Relaxed structures from a DFT study of the reaction O-SiH2Me* + O3 → O-SiH2(OOOMe)* (oxidant's insertion; following O-H* + SiH3Me → O-SiH2Me* + H2; the grafted Si is bonded to one O of the surface) on α-cristobalite SiO2(101) with 4.9 single silanols per nm²

They can include metastable forms and reference structures, such as a clean host or a free molecule. Learned potentials proposed many of the starting structures, and made any amorphous part.

A slab (CH20O67Si33), relaxed in r2SCAN+rVV10 with the first 40 atoms held:
121
Lattice="12.8567 0 0 -2.0524 12.6918 0 0 0 25" pbc="T T F"
H 7.08 2.814 6
H 3.353 5.987 6
H -0.375 9.16 6
H 8.755 12.333 6
H 1.73 0.184 6.474
H 10.859 3.357 6.474
H 7.132 6.53 6.474
H 3.405 9.703 6.474
O 5.86 1.102 7.332
O 2.133 4.275 7.332
O 11.262 7.448 7.332
O 7.535 10.621 7.332
Si 6.589 2.542 7.355
Si 2.862 5.715 7.355
Si -0.866 8.888 7.355
Si 8.264 12.061 7.355
Si 2.254 0.294 7.843
O 9.266 0.518 7.774
Si 11.383 3.467 7.843
O 5.539 3.691 7.774
Si 7.656 6.64 7.843
O 1.812 6.864 7.774
Si 3.929 9.813 7.843
O 10.942 10.037 7.774
O 0 2.816 7.898
O 9.129 5.989 7.898
O 5.402 9.162 7.898
O 1.675 12.335 7.898
Si 5.232 0.017 8.345
O 2.383 1.84 8.29
Si 1.505 3.19 8.345
O 11.512 5.013 8.29
Si 10.634 6.363 8.345
O 7.785 8.186 8.29
Si 6.907 9.536 8.345
O 4.058 11.358 8.29
O 7.806 2.577 8.414
O 4.078 5.75 8.414
O 0.351 8.923 8.414
O 9.48 12.096 8.414
Si 9.104 1.719 8.849
Si 10.776 11.239 8.849
O 10.409 2.672 8.865
Si 5.38 4.894 8.851
O 6.681 5.85 8.862
Si 1.65 8.065 8.854
O 2.952 9.021 8.864
O -0.773 12.188 8.866
O 5.245 0.62 9.846
O 1.538 3.808 9.835
O 10.67 7.009 9.821
O 6.941 10.186 9.818
O 8.885 1.147 10.34
O 10.538 10.672 10.343
O 5.21 4.328 10.354
O 1.462 7.49 10.353
O 9.252 5.31 11.223
O 5.475 8.516 11.206
Si 4.611 0.406 11.315
O 0.106 2.136 11.267
Si 0.889 3.554 11.287
Si 10.014 6.738 11.264
Si 6.269 9.927 11.255
O 1.732 11.703 11.33
O -0.136 4.76 11.614
O 8.977 7.925 11.611
O 5.253 11.131 11.601
O 3.631 1.641 11.655
Si 9.406 1.335 11.86
Si 5.705 4.553 11.88
Si 1.943 7.685 11.888
Si 11.045 10.835 11.868
O 10.875 0.692 12.022
O -0.344 10.19 12.024
O 7.173 3.932 12.125
O 3.423 7.088 12.117
O 9.548 2.896 12.256
O 5.823 6.121 12.251
O 2.04 9.249 12.285
O -1.675 12.386 12.309
O 5.781 0.398 12.435
Si 12.402 1.082 12.366
O 2.046 3.585 12.415
Si 8.726 4.28 12.366
O 11.176 6.76 12.389
Si 4.966 7.484 12.354
O 7.429 9.923 12.381
Si 1.174 10.608 12.381
Si 8.738 9.052 12.75
O 8.37 0.568 12.831
Si 3.396 2.778 12.79
O 4.654 3.794 12.838
Si -0.366 5.889 12.752
O 0.907 6.884 12.84
O 10.015 10.044 12.838
Si 5.067 12.237 12.773
O 12.55 1.776 13.828
O 8.957 4.969 13.826
O 5.17 8.195 13.809
O 1.284 11.227 13.866
H 9.863 4.926 14.165
O -0.721 5.174 14.172
H 6.07 8.171 14.162
O 8.381 8.341 14.17
H 4.896 10.549 14.229
O 4.89 11.513 14.212
O 3.129 2.129 14.251
H -0.316 4.317 14.346
H 8.746 7.465 14.332
H 0.249 1.316 14.473
H 3.815 1.571 14.626
O -1.845 11.536 15.309
H 2.743 9.767 15.376
Si 1.718 10.841 15.406
H 5.211 0.108 15.752
O -1.216 12.559 15.755
O 11.012 10.513 16.029
H 0.504 10.299 16.084
C 2.316 12.356 16.286
H 3.564 0.392 16.408
H 2.671 12.095 17.286

A slab (CH20O67Si33), relaxed in r2SCAN+rVV10 with the first 40 atoms held:
121
Lattice="12.8567 0 0 -2.0524 12.6918 0 0 0 25" pbc="T T F"
H 7.08 2.814 6
H 3.353 5.987 6
H -0.375 9.16 6
H 8.755 12.333 6
H 1.73 0.184 6.474
H 10.859 3.357 6.474
H 7.132 6.53 6.474
H 3.405 9.703 6.474
O 5.86 1.102 7.332
O 2.133 4.275 7.332
O 11.262 7.448 7.332
O 7.535 10.621 7.332
Si 6.589 2.542 7.355
Si 2.862 5.715 7.355
Si -0.866 8.888 7.355
Si 8.264 12.061 7.355
Si 2.254 0.294 7.843
O 9.266 0.518 7.774
Si 11.383 3.467 7.843
O 5.539 3.691 7.774
Si 7.656 6.64 7.843
O 1.812 6.864 7.774
Si 3.929 9.813 7.843
O 10.942 10.037 7.774
O 0 2.816 7.898
O 9.129 5.989 7.898
O 5.402 9.162 7.898
O 1.675 12.335 7.898
Si 5.232 0.017 8.345
O 2.383 1.84 8.29
Si 1.505 3.19 8.345
O 11.512 5.013 8.29
Si 10.634 6.363 8.345
O 7.785 8.186 8.29
Si 6.907 9.536 8.345
O 4.058 11.358 8.29
O 7.806 2.577 8.414
O 4.078 5.75 8.414
O 0.351 8.923 8.414
O 9.48 12.096 8.414
Si 9.103 1.72 8.847
O 10.409 2.67 8.865
Si 5.38 4.893 8.853
O 6.68 5.85 8.862
Si 1.65 8.065 8.854
O 2.952 9.02 8.865
Si 10.775 11.239 8.852
O -0.773 12.187 8.867
O 5.253 0.617 9.845
O 1.547 3.811 9.833
O 10.674 7.009 9.821
O 6.94 10.181 9.821
O 8.87 1.149 10.336
O 10.536 10.68 10.348
O 5.207 4.327 10.356
O 1.457 7.496 10.356
O 9.259 5.301 11.214
O 5.484 8.505 11.214
Si 4.634 0.393 11.316
O 0.131 2.132 11.265
Si 0.912 3.551 11.29
Si 10.019 6.729 11.262
Si 6.276 9.919 11.261
O 1.763 11.685 11.34
O -0.123 4.747 11.621
O 8.982 7.913 11.614
O 5.261 11.12 11.614
O 3.635 1.612 11.658
Si 9.411 1.332 11.848
Si 5.703 4.54 11.885
Si 1.939 7.678 11.891
Si 11.045 10.836 11.875
O 10.881 0.682 11.971
O -0.339 10.193 12.009
O 7.177 3.925 12.117
O 3.421 7.082 12.11
Si 12.399 1.082 12.348
O 9.556 2.89 12.253
O 5.819 6.108 12.263
O 2.033 9.236 12.314
O -1.679 12.386 12.326
O 5.804 0.393 12.431
O 2.074 3.584 12.412
Si 8.73 4.273 12.358
O 11.182 6.747 12.388
Si 4.964 7.472 12.354
O 7.438 9.91 12.385
Si 1.175 10.604 12.384
O 8.392 0.564 12.832
Si 3.408 2.747 12.796
O 4.658 3.774 12.843
Si -0.362 5.876 12.757
O 0.91 6.871 12.845
Si 8.748 9.04 12.754
O 10.022 10.034 12.842
Si 5.087 12.235 12.783
O 12.52 1.811 13.799
O 8.959 4.97 13.816
O 5.147 8.182 13.814
O 1.28 11.224 13.878
O 3.172 2.069 14.247
H 9.865 4.928 14.155
O -0.718 5.16 14.176
H 6.046 8.179 14.172
O 8.401 8.323 14.174
H 4.857 10.558 14.227
O 4.944 11.518 14.227
H -0.334 4.289 14.329
H 8.724 7.423 14.301
H 3.465 1.161 14.362
H -0.065 1.238 14.526
H 3.046 9.031 15.286
H 0.011 9.529 15.3
Si 1.096 10.537 15.374
O -1.662 12.197 15.413
C 2.671 9.783 15.984
H 3.441 10.544 16.123
H 0.691 11.647 16.283
O 10.876 12.172 16.65
H 2.497 9.293 16.945
O -1.75 11.11 17.273

A slab (CH20O67Si33), relaxed in r2SCAN+rVV10 with the first 40 atoms held:
121
Lattice="12.8567 0 0 -2.0524 12.6918 0 0 0 25" pbc="T T F"
H 7.08 2.814 6
H 3.353 5.987 6
H -0.375 9.16 6
H 8.755 12.333 6
H 1.73 0.184 6.474
H 10.859 3.357 6.474
H 7.132 6.53 6.474
H 3.405 9.703 6.474
O 5.86 1.102 7.332
O 2.133 4.275 7.332
O 11.262 7.448 7.332
O 7.535 10.621 7.332
Si 6.589 2.542 7.355
Si 2.862 5.715 7.355
Si -0.866 8.888 7.355
Si 8.264 12.061 7.355
Si 2.254 0.294 7.843
O 9.266 0.518 7.774
Si 11.383 3.467 7.843
O 5.539 3.691 7.774
Si 7.656 6.64 7.843
O 1.812 6.864 7.774
Si 3.929 9.813 7.843
O 10.942 10.037 7.774
O 0 2.816 7.898
O 9.129 5.989 7.898
O 5.402 9.162 7.898
O 1.675 12.335 7.898
Si 5.232 0.017 8.345
O 2.383 1.84 8.29
Si 1.505 3.19 8.345
O 11.512 5.013 8.29
Si 10.634 6.363 8.345
O 7.785 8.186 8.29
Si 6.907 9.536 8.345
O 4.058 11.358 8.29
O 7.806 2.577 8.414
O 4.078 5.75 8.414
O 0.351 8.923 8.414
O 9.48 12.096 8.414
Si 10.775 11.237 8.848
Si 9.108 1.719 8.854
O 10.408 2.677 8.863
Si 5.379 4.893 8.853
O 6.681 5.848 8.864
Si 1.65 8.065 8.854
O 2.953 9.02 8.864
O -0.774 12.188 8.866
O 5.25 0.636 9.839
O 1.527 3.825 9.827
O 10.67 7.011 9.819
O 6.929 10.178 9.823
O 10.527 10.658 10.334
O 8.937 1.151 10.356
O 5.192 4.329 10.357
O 1.453 7.495 10.354
O 0.114 2.124 11.248
O 9.225 5.321 11.209
O 5.479 8.507 11.232
Si 4.61 0.385 11.299
Si 0.87 3.557 11.27
Si 9.997 6.744 11.254
Si 6.266 9.925 11.267
O 1.751 11.67 11.265
O -0.162 4.749 11.618
O 8.965 7.935 11.593
O 5.252 11.128 11.617
O 3.603 1.602 11.653
Si 9.412 1.359 11.892
Si 5.68 4.539 11.889
Si 1.929 7.687 11.891
Si 11.044 10.824 11.856
O -0.344 10.176 11.997
O 10.884 0.745 12.145
O 7.153 3.93 12.125
O 3.407 7.084 12.117
O 9.533 2.925 12.273
O 5.788 6.102 12.28
O 2.03 9.245 12.304
Si 1.172 10.613 12.346
O -1.666 12.38 12.266
O 5.768 0.385 12.426
Si 12.439 1.085 12.382
O 2.035 3.588 12.392
Si 8.701 4.302 12.363
O 11.155 6.76 12.383
Si 4.947 7.477 12.371
O 7.433 9.928 12.387
Si -0.388 5.89 12.748
Si 8.74 9.051 12.747
O 8.352 0.591 12.831
Si 3.367 2.753 12.768
O 4.638 3.748 12.841
O 0.889 6.877 12.833
O 10.021 10.038 12.834
Si 5.062 12.242 12.785
O 8.92 5.019 13.813
O 5.128 8.181 13.831
O 1.29 11.31 13.788
O -0.17 1.751 13.85
H 0.749 1.76 14.155
O 2.996 2.106 14.215
H 9.82 4.968 14.166
O -0.752 5.191 14.175
H 6.028 8.199 14.183
O 8.404 8.317 14.161
O 4.921 11.539 14.234
H 8.69 7.401 14.258
H 4.782 10.587 14.254
H -0.348 4.34 14.372
H 3.6 1.478 14.624
H -1.37 11.902 15.226
H -1.215 10.144 15.289
Si 0.99 11.235 15.403
C -0.83 11.08 15.702
H 1.755 10.085 15.955
H 1.536 12.497 15.969
H -1.054 11.094 16.769
O 0.642 8.936 18.083
O 1.493 10.895 18.407
O 1.493 9.655 18.677

A slab (CH20O67Si33), relaxed in r2SCAN+rVV10 with the first 40 atoms held:
121
Lattice="12.8567 0 0 -2.0524 12.6918 0 0 0 25" pbc="T T F"
H 7.08 2.814 6
H 3.353 5.987 6
H -0.375 9.16 6
H 8.755 12.333 6
H 1.73 0.184 6.474
H 10.859 3.357 6.474
H 7.132 6.53 6.474
H 3.405 9.703 6.474
O 5.86 1.102 7.332
O 2.133 4.275 7.332
O 11.262 7.448 7.332
O 7.535 10.621 7.332
Si 6.589 2.542 7.355
Si 2.862 5.715 7.355
Si -0.866 8.888 7.355
Si 8.264 12.061 7.355
Si 2.254 0.294 7.843
O 9.266 0.518 7.774
Si 11.383 3.467 7.843
O 5.539 3.691 7.774
Si 7.656 6.64 7.843
O 1.812 6.864 7.774
Si 3.929 9.813 7.843
O 10.942 10.037 7.774
O 0 2.816 7.898
O 9.129 5.989 7.898
O 5.402 9.162 7.898
O 1.675 12.335 7.898
Si 5.232 0.017 8.345
O 2.383 1.84 8.29
Si 1.505 3.19 8.345
O 11.512 5.013 8.29
Si 10.634 6.363 8.345
O 7.785 8.186 8.29
Si 6.907 9.536 8.345
O 4.058 11.358 8.29
O 7.806 2.577 8.414
O 4.078 5.75 8.414
O 0.351 8.923 8.414
O 9.48 12.096 8.414
Si 1.652 8.067 8.847
Si 10.774 11.237 8.847
Si 9.107 1.719 8.853
O 10.408 2.677 8.863
Si 5.379 4.892 8.854
O 6.68 5.848 8.863
O 2.953 9.023 8.865
O -0.775 12.187 8.866
O 5.265 0.639 9.835
O 1.506 3.822 9.832
O 10.671 7.006 9.822
O 6.924 10.18 9.823
O 1.473 7.493 10.347
O 10.531 10.638 10.325
O 8.933 1.144 10.35
O 5.192 4.325 10.356
O 9.221 5.326 11.219
Si 4.621 0.409 11.295
O 0.112 2.149 11.297
Si 0.872 3.576 11.295
Si 10.001 6.743 11.259
O 5.495 8.515 11.253
Si 6.278 9.936 11.276
O 1.741 11.707 11.273
O 3.628 1.637 11.63
O 8.975 7.941 11.598
O 5.259 11.133 11.635
O -0.139 4.783 11.662
Si 11.062 10.82 11.839
Si 9.427 1.35 11.881
Si 5.693 4.532 11.884
Si 1.961 7.712 11.872
O -0.324 10.167 11.975
O 10.891 0.716 12.115
O 7.164 3.912 12.107
O 3.425 7.087 12.133
O -1.642 12.378 12.223
O 9.556 2.918 12.252
O 5.811 6.097 12.265
O 2.073 9.274 12.266
Si 1.183 10.624 12.333
O 5.774 0.393 12.425
Si 12.44 1.068 12.393
O 2.06 3.61 12.393
Si 8.71 4.285 12.358
O 11.154 6.757 12.392
Si 4.973 7.471 12.38
O 7.454 9.942 12.385
Si 8.758 9.063 12.748
O 8.363 0.602 12.832
Si 3.382 2.763 12.769
Si -0.364 5.939 12.777
O 0.914 6.935 12.83
O 10.046 10.042 12.832
Si 5.072 12.259 12.793
O 4.652 3.762 12.853
O 8.919 4.981 13.82
O 1.288 11.277 13.805
O -0.219 1.655 13.89
O 5.14 8.14 13.855
H 0.689 1.739 14.207
O 3.029 2.062 14.195
H 9.784 4.853 14.229
O -0.671 5.333 14.249
H 6.043 8.21 14.193
O 8.416 8.341 14.166
H 8.752 7.447 14.298
H 4.673 10.663 14.31
O 4.945 11.583 14.256
H 3.552 1.302 14.466
H 0.082 5.019 14.761
O 2.31 4.979 14.917
H -0.069 8.651 14.857
O 2.862 6.111 15.082
H -1.199 9.967 15.2
Si 1.144 10.734 15.361
O 2.13 7.06 15.468
C -0.248 9.519 15.497
H 2.433 10.121 15.767
H 0.907 11.946 16.186
H -0.348 9.159 16.523

A slab (CH20O67Si33), relaxed in r2SCAN+rVV10 with the first 40 atoms held:
121
Lattice="12.8567 0 0 -2.0524 12.6918 0 0 0 25" pbc="T T F"
H 7.08 2.814 6
H 3.353 5.987 6
H -0.375 9.16 6
H 8.755 12.333 6
H 1.73 0.184 6.474
H 10.859 3.357 6.474
H 7.132 6.53 6.474
H 3.405 9.703 6.474
O 5.86 1.102 7.332
O 2.133 4.275 7.332
O 11.262 7.448 7.332
O 7.535 10.621 7.332
Si 6.589 2.542 7.355
Si 2.862 5.715 7.355
Si -0.866 8.888 7.355
Si 8.264 12.061 7.355
Si 2.254 0.294 7.843
O 9.266 0.518 7.774
Si 11.383 3.467 7.843
O 5.539 3.691 7.774
Si 7.656 6.64 7.843
O 1.812 6.864 7.774
Si 3.929 9.813 7.843
O 10.942 10.037 7.774
O 0 2.816 7.898
O 9.129 5.989 7.898
O 5.402 9.162 7.898
O 1.675 12.335 7.898
Si 5.232 0.017 8.345
O 2.383 1.84 8.29
Si 1.505 3.19 8.345
O 11.512 5.013 8.29
Si 10.634 6.363 8.345
O 7.785 8.186 8.29
Si 6.907 9.536 8.345
O 4.058 11.358 8.29
O 7.806 2.577 8.414
O 4.078 5.75 8.414
O 0.351 8.923 8.414
O 9.48 12.096 8.414
Si 10.776 11.237 8.85
Si 9.103 1.719 8.85
O 10.408 2.671 8.865
Si 5.38 4.894 8.851
O 6.681 5.85 8.863
Si 1.65 8.065 8.854
O 2.953 9.02 8.864
O -0.774 12.189 8.866
O 5.243 0.638 9.838
O 1.536 3.81 9.833
O 10.669 7.006 9.823
O 6.945 10.181 9.821
O 8.88 1.149 10.343
O 10.548 10.655 10.339
O 5.207 4.33 10.354
O 1.459 7.498 10.356
O 9.254 5.307 11.228
O 5.482 8.508 11.211
Si 4.602 0.408 11.301
O 0.076 2.158 11.266
Si 0.881 3.563 11.284
Si 10.014 6.736 11.266
Si 6.273 9.922 11.257
O 1.743 11.692 11.284
O -0.133 4.779 11.607
O 8.977 7.925 11.611
O 5.254 11.123 11.6
O 3.611 1.627 11.664
Si 9.396 1.329 11.866
Si 5.698 4.546 11.882
Si 1.942 7.693 11.891
Si 11.051 10.843 11.864
O 10.865 0.688 12.031
O -0.336 10.203 12.038
O 7.169 3.931 12.125
O 3.421 7.093 12.116
O 9.536 2.889 12.269
O 5.814 6.113 12.264
O 2.045 9.256 12.293
O -1.676 12.4 12.264
O 5.773 0.398 12.42
Si 12.395 1.088 12.361
O 2.039 3.585 12.41
Si 8.721 4.278 12.37
O 11.173 6.765 12.395
Si 4.964 7.48 12.357
O 7.43 9.919 12.389
Si 1.187 10.62 12.36
Si 8.748 9.055 12.748
O 8.361 0.552 12.835
Si 3.383 2.771 12.795
O 4.65 3.778 12.835
Si -0.365 5.898 12.754
O 0.906 6.896 12.844
O 10.017 10.057 12.835
Si 5.048 12.231 12.766
O 12.562 1.755 13.831
O 8.951 4.973 13.829
O 5.168 8.195 13.812
O 1.332 11.286 13.82
H 9.854 4.92 14.172
O -0.717 5.178 14.172
H 6.061 8.141 14.179
O 8.419 8.345 14.177
H 4.959 10.542 14.223
O 4.814 11.495 14.194
O 3.097 2.145 14.259
H 8.75 7.449 14.307
H -0.29 4.333 14.357
H 0.241 1.244 14.46
H 3.782 1.636 14.7
H 9.721 11.634 15.175
Si 1.802 11.334 15.367
O -1.267 12.327 15.353
H 2.45 12.635 15.623
H 2.599 10.154 15.747
C 10.491 11.626 15.946
H 10.782 10.6 16.169
O -0.241 12.466 16.325
O 0.481 11.196 16.391
H 10.148 12.147 16.84

A slab (CH20O67Si33), relaxed in r2SCAN+rVV10 with the first 40 atoms held:
121
Lattice="12.8567 0 0 -2.0524 12.6918 0 0 0 25" pbc="T T F"
H 7.08 2.814 6
H 3.353 5.987 6
H -0.375 9.16 6
H 8.755 12.333 6
H 1.73 0.184 6.474
H 10.859 3.357 6.474
H 7.132 6.53 6.474
H 3.405 9.703 6.474
O 5.86 1.102 7.332
O 2.133 4.275 7.332
O 11.262 7.448 7.332
O 7.535 10.621 7.332
Si 6.589 2.542 7.355
Si 2.862 5.715 7.355
Si -0.866 8.888 7.355
Si 8.264 12.061 7.355
Si 2.254 0.294 7.843
O 9.266 0.518 7.774
Si 11.383 3.467 7.843
O 5.539 3.691 7.774
Si 7.656 6.64 7.843
O 1.812 6.864 7.774
Si 3.929 9.813 7.843
O 10.942 10.037 7.774
O 0 2.816 7.898
O 9.129 5.989 7.898
O 5.402 9.162 7.898
O 1.675 12.335 7.898
Si 5.232 0.017 8.345
O 2.383 1.84 8.29
Si 1.505 3.19 8.345
O 11.512 5.013 8.29
Si 10.634 6.363 8.345
O 7.785 8.186 8.29
Si 6.907 9.536 8.345
O 4.058 11.358 8.29
O 7.806 2.577 8.414
O 4.078 5.75 8.414
O 0.351 8.923 8.414
O 9.48 12.096 8.414
Si 10.775 11.235 8.846
Si 9.104 1.718 8.853
O 10.408 2.672 8.864
Si 5.38 4.894 8.852
O 6.681 5.85 8.863
Si 1.651 8.066 8.853
O 2.953 9.021 8.864
O -0.777 12.19 8.867
O 5.233 0.648 9.834
O 1.523 3.806 9.836
O 10.672 7.01 9.821
O 6.949 10.186 9.818
O 8.902 1.147 10.349
O 10.541 10.625 10.322
O 5.207 4.334 10.357
O 1.465 7.505 10.358
O 9.276 5.303 11.229
O 5.489 8.514 11.207
Si 4.598 0.424 11.302
O 0.067 2.197 11.332
Si 0.889 3.591 11.3
Si 10.018 6.74 11.264
Si 6.276 9.929 11.255
O 1.727 11.714 11.279
O -0.112 4.819 11.622
O 8.969 7.92 11.607
O 5.259 11.128 11.596
O 3.606 1.645 11.669
Si 11.059 10.821 11.839
Si 9.406 1.326 11.878
Si 5.709 4.554 11.883
Si 1.956 7.719 11.888
O -0.33 10.178 12.008
O 10.874 0.683 12.069
O 7.182 3.94 12.113
O 3.429 7.104 12.116
O -1.658 12.387 12.195
O 9.544 2.886 12.279
O 5.825 6.122 12.26
O 2.07 9.284 12.277
Si 1.182 10.63 12.348
O 5.78 0.405 12.403
Si 12.415 1.066 12.37
O 2.06 3.614 12.41
Si 8.733 4.278 12.37
O 11.174 6.79 12.394
Si 4.973 7.487 12.355
O 7.436 9.925 12.385
Si 8.75 9.056 12.74
O 8.364 0.55 12.839
Si 3.403 2.791 12.805
O 4.668 3.792 12.845
Si -0.354 5.944 12.76
O 10.024 10.054 12.826
Si 5.046 12.235 12.765
O 0.914 6.942 12.852
O 8.956 4.98 13.827
O 5.175 8.205 13.809
O 1.287 11.296 13.809
O -0.178 1.644 13.87
H 9.856 4.927 14.177
O -0.713 5.248 14.189
H 6.067 8.156 14.178
O 8.427 8.354 14.176
H 4.926 10.533 14.203
O 4.81 11.491 14.188
O 3.259 2.179 14.294
H 8.749 7.454 14.304
H -0.05 0.943 14.532
H 2.437 1.728 14.507
H -0.181 4.498 14.471
O -1.54 12.004 15.317
H 9.553 11.065 15.391
Si 1.732 11.347 15.366
H 2.363 12.639 15.653
H 2.501 10.151 15.763
C 10.37 11.257 16.087
O -0.448 12.361 16.171
O 0.37 11.171 16.343
H 10.815 10.314 16.402
H 10.027 11.84 16.941

A slab (CH20O67Si33), relaxed in r2SCAN+rVV10 with the first 40 atoms held:
121
Lattice="12.8567 0 0 -2.0524 12.6918 0 0 0 25" pbc="T T F"
H 7.08 2.814 6
H 3.353 5.987 6
H -0.375 9.16 6
H 8.755 12.333 6
H 1.73 0.184 6.474
H 10.859 3.357 6.474
H 7.132 6.53 6.474
H 3.405 9.703 6.474
O 5.86 1.102 7.332
O 2.133 4.275 7.332
O 11.262 7.448 7.332
O 7.535 10.621 7.332
Si 6.589 2.542 7.355
Si 2.862 5.715 7.355
Si -0.866 8.888 7.355
Si 8.264 12.061 7.355
Si 2.254 0.294 7.843
O 9.266 0.518 7.774
Si 11.383 3.467 7.843
O 5.539 3.691 7.774
Si 7.656 6.64 7.843
O 1.812 6.864 7.774
Si 3.929 9.813 7.843
O 10.942 10.037 7.774
O 0 2.816 7.898
O 9.129 5.989 7.898
O 5.402 9.162 7.898
O 1.675 12.335 7.898
Si 5.232 0.017 8.345
O 2.383 1.84 8.29
Si 1.505 3.19 8.345
O 11.512 5.013 8.29
Si 10.634 6.363 8.345
O 7.785 8.186 8.29
Si 6.907 9.536 8.345
O 4.058 11.358 8.29
O 7.806 2.577 8.414
O 4.078 5.75 8.414
O 0.351 8.923 8.414
O 9.48 12.096 8.414
Si 10.777 11.238 8.849
Si 9.107 1.718 8.854
O 10.408 2.676 8.864
Si 5.379 4.894 8.852
O 6.681 5.849 8.863
Si 1.65 8.065 8.854
O 2.953 9.021 8.864
O -0.775 12.191 8.865
O 5.24 0.642 9.837
O 1.519 3.823 9.828
O 10.658 7.008 9.822
O 6.934 10.18 9.821
O 10.549 10.653 10.334
O 8.931 1.142 10.353
O 5.198 4.329 10.356
O 1.459 7.495 10.354
O 9.224 5.319 11.226
O 5.458 8.514 11.21
Si 4.591 0.405 11.296
O 0.082 2.149 11.261
Si 0.855 3.572 11.272
Si 9.988 6.746 11.26
Si 6.25 9.927 11.253
O 1.732 11.69 11.268
O -0.166 4.777 11.611
O 8.949 7.934 11.599
O 5.236 11.135 11.588
O 3.594 1.625 11.655
Si 9.402 1.344 11.891
Si 5.682 4.548 11.887
Si 1.931 7.695 11.891
Si 11.051 10.836 11.862
O -0.339 10.191 12.03
O 10.873 0.731 12.149
O 7.149 3.934 12.137
O 3.406 7.09 12.13
O -1.665 12.397 12.249
O 9.519 2.909 12.271
O 5.795 6.115 12.264
O 2.041 9.258 12.287
O 5.756 0.402 12.419
Si 12.426 1.09 12.385
O 2.02 3.601 12.393
Si 8.701 4.294 12.375
O 11.147 6.776 12.388
Si 4.949 7.485 12.362
O 7.402 9.927 12.388
Si 1.18 10.621 12.354
Si -0.392 5.91 12.749
Si 8.724 9.065 12.738
O 8.344 0.565 12.83
Si 3.358 2.778 12.772
O 4.63 3.773 12.839
O 0.885 6.897 12.834
O 9.991 10.063 12.809
Si 5.036 12.237 12.762
O 8.931 4.989 13.831
O 5.163 8.199 13.814
O 1.333 11.307 13.799
O -0.195 1.736 13.863
H 0.706 1.673 14.21
O 3.005 2.146 14.227
H 9.836 4.946 14.171
O -0.755 5.207 14.172
H 6.061 8.159 14.169
O 8.385 8.362 14.168
H 4.929 10.543 14.215
O 4.814 11.5 14.189
H 8.771 7.497 14.341
H -0.306 4.385 14.395
H 3.673 1.638 14.698
H 9.649 11.499 15.032
O -1.369 10.731 15.201
Si 1.748 11.512 15.347
H 4.545 0.092 15.516
H 2.476 10.335 15.847
C 10.383 11.385 15.829
O -0.37 10.546 16.167
H 10.688 12.365 16.198
O 0.394 11.822 16.268
H 9.984 10.767 16.632

A slab (CH20O67Si33), relaxed in r2SCAN+rVV10 with the first 40 atoms held:
121
Lattice="12.8567 0 0 -2.0524 12.6918 0 0 0 25" pbc="T T F"
H 7.08 2.814 6
H 3.353 5.987 6
H -0.375 9.16 6
H 8.755 12.333 6
H 1.73 0.184 6.474
H 10.859 3.357 6.474
H 7.132 6.53 6.474
H 3.405 9.703 6.474
O 5.86 1.102 7.332
O 2.133 4.275 7.332
O 11.262 7.448 7.332
O 7.535 10.621 7.332
Si 6.589 2.542 7.355
Si 2.862 5.715 7.355
Si -0.866 8.888 7.355
Si 8.264 12.061 7.355
Si 2.254 0.294 7.843
O 9.266 0.518 7.774
Si 11.383 3.467 7.843
O 5.539 3.691 7.774
Si 7.656 6.64 7.843
O 1.812 6.864 7.774
Si 3.929 9.813 7.843
O 10.942 10.037 7.774
O 0 2.816 7.898
O 9.129 5.989 7.898
O 5.402 9.162 7.898
O 1.675 12.335 7.898
Si 5.232 0.017 8.345
O 2.383 1.84 8.29
Si 1.505 3.19 8.345
O 11.512 5.013 8.29
Si 10.634 6.363 8.345
O 7.785 8.186 8.29
Si 6.907 9.536 8.345
O 4.058 11.358 8.29
O 7.806 2.577 8.414
O 4.078 5.75 8.414
O 0.351 8.923 8.414
O 9.48 12.096 8.414
Si 10.776 11.237 8.85
Si 9.103 1.719 8.851
O 10.408 2.672 8.865
Si 5.38 4.894 8.851
O 6.681 5.85 8.863
Si 1.65 8.065 8.854
O 2.953 9.021 8.864
O -0.775 12.19 8.866
O 5.243 0.639 9.838
O 1.532 3.808 9.834
O 10.667 7.007 9.823
O 6.945 10.184 9.819
O 8.882 1.147 10.343
O 10.55 10.651 10.337
O 5.208 4.332 10.355
O 1.462 7.498 10.356
O 9.251 5.311 11.231
O 5.478 8.513 11.206
Si 4.599 0.413 11.3
O 0.066 2.169 11.279
Si 0.878 3.569 11.287
Si 10.01 6.74 11.266
Si 6.268 9.926 11.253
O 1.731 11.702 11.279
O -0.13 4.792 11.608
O 8.973 7.93 11.61
O 5.249 11.127 11.591
O 3.612 1.637 11.66
Si 9.393 1.329 11.868
Si 5.697 4.552 11.884
Si 1.942 7.701 11.89
Si 11.05 10.845 11.863
O 10.861 0.688 12.039
O -0.338 10.204 12.045
O 7.167 3.937 12.132
O 3.42 7.099 12.124
O 9.531 2.889 12.266
O 5.813 6.12 12.261
O 2.048 9.265 12.283
O -1.677 12.404 12.254
O 5.766 0.397 12.421
Si 12.392 1.088 12.367
O 2.037 3.591 12.412
Si 8.721 4.28 12.373
O 11.169 6.773 12.395
Si 4.964 7.487 12.356
O 7.424 9.925 12.385
Si 1.185 10.626 12.358
Si 8.742 9.061 12.745
O 8.354 0.554 12.834
Si 3.382 2.777 12.794
O 4.646 3.788 12.837
Si -0.366 5.91 12.754
O 0.903 6.91 12.846
O 10.012 10.062 12.834
Si 5.043 12.231 12.763
O 12.562 1.739 13.843
O 8.956 4.971 13.833
O 5.175 8.207 13.808
O 1.341 11.292 13.817
H 9.862 4.925 14.169
O -0.721 5.194 14.173
H 6.072 8.16 14.167
O 8.405 8.356 14.175
H 4.948 10.53 14.207
O 4.814 11.486 14.188
O 3.1 2.146 14.256
H 8.753 7.47 14.321
H -0.277 4.364 14.378
H 0.242 1.222 14.463
H 3.779 1.619 14.685
H 9.733 11.545 15.175
O -1.267 12.273 15.343
Si 1.809 11.303 15.365
H 2.462 12.595 15.649
H 2.604 10.112 15.719
C 10.495 11.582 15.953
H 10.799 10.57 16.221
O -0.236 12.42 16.309
O 0.486 11.148 16.382
H 10.135 12.133 16.822
